Simulation summary

- yttrium niobium carbide YNbC$_{2}$ (R-3m): DFT (PBE) energy of formation -0.5 eV per atom
- titanium platinum selenide TiPtSe$_{4}$ (P2/m): DFT (r2SCAN) (remark: doubtful: it includes the strain energy of another functional's geometry) energy of formation -0.8 eV per atom
- intermetallic RuCoInAl (P4mm): optB88-vdW (remark: doubtful: it includes the strain energy of another functional's geometry) energy of formation -0.2 eV per atom
- sodium silver iodide NaAg$_{3}$I$_{4}$ (P-43m): PBE+D3(BJ) energy of formation -0.6 eV per atom
- strontium zirconium hafnium oxide Sr$_{2}$ZrHfO$_{6}$ (P4/mmm): DFT (PBEsol) (remark: doubtful: it includes the strain energy of another functional's geometry) energy of formation -3.4 eV per atom
- strontium tin silicide SrSn$_{2}$Si$_{2}$ (P-3m1): DFT (PBE) energy of formation -0.1 eV per atom
- Sc2Al2C2Si (R3m): DFT (PBEsol) energy of formation 0.1 eV per atom
- strontium aluminum titanium oxide SrAl$_{2}$TiO$_{6}$ (P4/mmm): MACE-MPA-0 (machine-learned potential) energy of formation -2.7 eV per atom
- cubic trisodium bismuthide: DFT (PBEsol) energy of formation -0.4 eV per atom [observed: Na3Bi (hexagonal, P63/mmc): formation enthalpy = -45.5 kcal/mol (298 K)]
- potassium silver phosphide K$_{3}$Ag$_{3}$P$_{2}$ (Pmmm): DFT (PBEsol) energy of formation 0.3 eV per atom
- FeCoF$_{2}$Cl$_{2}$ (Cmmm): DFT (PBEsol) energy of formation -1.3 eV per atom
- BeZnSeTe (P3m1): DFT (PBEsol) energy of formation -0.4 eV per atom
- iridium molybdenum oxide IrMoO$_{5}$ (Amm2): DFT (PBE) (remark: doubtful: it includes the strain energy of another functional's geometry) energy of formation -1.3 eV per atom
- LiNbO2 (P-3m1): DFT (PBE) (remark: doubtful: it includes the strain energy of another functional's geometry) energy of formation -1.9 eV per atom
- lithium tantalum niobium oxide Li$_{2}$TaNbO$_{6}$ (P4/m): DFT (PBE) (remark: doubtful: it includes the strain energy of another functional's geometry) energy of formation -2.5 eV per atom
- scandium gallium nitride Sc$_{3}$Ga$_{2}$N$_{5}$ (I4/mmm): TPSS (remark: doubtful: it includes the strain energy of another functional's geometry) energy of formation -1.2 eV per atom
- indium gallium selenide InGaSe$_{3}$ (C2/m): DFT (PBEsol) energy of formation -0.4 eV per atom
- hafnium titanium vanadium oxide HfTi$_{2}$VO$_{8}$ (Imm2): r2SCAN+rVV10 (remark: doubtful: it includes the strain energy of another functional's geometry) energy of formation -3.3 eV per atom
- zirconium hafnium oxide ZrHfO$_{4}$ (P2$_{1}$/m): DFT (PBE) energy of formation -3.5 eV per atom
- Pb4SiIBr3 (P-43m): DFT (LDA) energy of formation -0.2 eV per atom
- tantalum tungsten carbide Ta$_{5}$WC$_{6}$ (C2/m): optB88-vdW energy of formation -0.6 eV per atom
- Pb2ZrTiO6 (P4/mmm): DFT (LDA) (remark: doubtful: it includes the strain energy of another functional's geometry) energy of formation -2.7 eV per atom
- hafnium zirconium niobium oxide Hf$_{2}$ZrNbO$_{8}$ (P-4m2): DFT (PBEsol) energy of formation -3.3 eV per atom
- strontium zirconium tin oxide Sr$_{3}$ZrSn$_{2}$O$_{9}$ (Pmm2): DFT (PBEsol) energy of formation -2.6 eV per atom